According to MACE-MPA-0 (machine-learned potential), trigonal ZrTiWN3 (P3m1, No. 156) has a Voigt–Reuss–Hill shear modulus of 82.49 GPa, an isotropic Young's modulus in the Voigt–Reuss–Hill (VRH) scheme of 224.2 GPa, an elastic tensor component C11 of 361.9 GPa, an elastic tensor component C12 of 211.6 GPa, an elastic tensor component C13 of 222.8 GPa and an elastic tensor component C33 of 347.4 GPa. At the DFT-PBE level, rock-salt BaS (Fm-3m) shows a Voigt–Reuss–Hill shear modulus of 24.44 GPa, an isotropic Young's modulus in the Voigt–Reuss–Hill (VRH) scheme of 61.38 GPa, an elastic tensor component C11 of 90.32 GPa, an elastic tensor component C12 of 17.73 GPa and an elastic tensor component C44 of 18.66 GPa. According to PET-OMat-S (machine-learned potential), CuHfTiAs3 (Pmm2) has a Voigt–Reuss–Hill shear modulus of 40.07 GPa, an isotropic Young's modulus in the Voigt–Reuss–Hill (VRH) scheme of 107.1 GPa, a ν_VRH of 0.336, a speed of sound (longitudinal, polycrystalline) of 4.444 km s⁻¹, an isotropic aggregate VS of 2.208 km s⁻¹ and a Debye temperature from elastic constants of 285.1 K. According to PET-OMat-S (machine-learned potential), cubic CaAl2 (Fd-3m, No. 227) (using the CaIr2 cell parameters) has a Voigt–Reuss–Hill shear modulus of 67.08 GPa, an isotropic Young's modulus in the Voigt–Reuss–Hill (VRH) scheme of 164.6 GPa, an elastic tensor component C11 of 185.7 GPa, an elastic tensor component C12 of 57.73 GPa, an elastic tensor component C44 of 69.24 GPa and a ν_VRH of 0.227. At the PET-MAD-S 1.6 (machine-learned potential) level, tetragonal ScBSe3 (I-4m2, No. 119) shows a Voigt–Reuss–Hill shear modulus of 43.16 GPa, an isotropic Young's modulus in the Voigt–Reuss–Hill (VRH) scheme of 109.5 GPa, an elastic tensor component C11 of 151.9 GPa, an elastic tensor component C12 of 70.55 GPa, an elastic tensor component C13 of 30.12 GPa and an elastic tensor component C33 of 148.1 GPa. According to PET-OMat-S (machine-learned potential), SnPbSi6 (R3m) has a Voigt–Reuss–Hill shear modulus of 36.62 GPa, an isotropic Young's modulus in the Voigt–Reuss–Hill (VRH) scheme of 92.46 GPa, an elastic tensor component C11 of 121.2 GPa, an elastic tensor component C12 of 40.86 GPa, an elastic tensor component C13 of 34.38 GPa and an elastic tensor component C33 of 122.2 GPa. According to SevenNet-0 (machine-learned potential), trigonal HfNb2CN2 (P3m1, No. 156) has a Voigt–Reuss–Hill shear modulus of 96.75 GPa, an isotropic Young's modulus in the Voigt–Reuss–Hill (VRH) scheme of 263.1 GPa, an elastic tensor component C11 of 422.9 GPa, an elastic tensor component C12 of 232.5 GPa, an elastic tensor component C13 of 268.7 GPa and an elastic tensor component C33 of 429.7 GPa. At the DFT-PBEsol level, cubic CSi5N8 (F-43m, No. 216) shows a Voigt–Reuss–Hill shear modulus of 219.0 GPa, an isotropic Young's modulus in the Voigt–Reuss–Hill (VRH) scheme of 533.2 GPa, an elastic tensor component C11 of 585.4 GPa, an elastic tensor component C12 of 178.9 GPa and an elastic tensor component C44 of 230.2 GPa.